According to r2SCAN+U, the lithium plutonium vanadium fluoride LiPuVF6 (space group P-31c) has an avg. Bader vol. (Li) of 2.9 Å³, an avg. Bader vol. (Pu) of 19.2 Å³, an avg. Bader vol. (V) of 10.1 Å³ and an avg. Bader vol. (F) of 14.8 Å³.
At the r²SCAN level, Cu9Al2Ge (space group P4/mmm) shows an avg. Bader vol. (Cu) of 13.0 Å³, an avg. Bader vol. (Al) of 7.3 Å³ and an avg. Bader vol. (Ge) of 14.7 Å³.